trigonal WNiP2 (P-3m1, No. 164) | DFT (PBE) | density of states within about 0.2 eV of the Fermi level: 0.238 states/eV per atom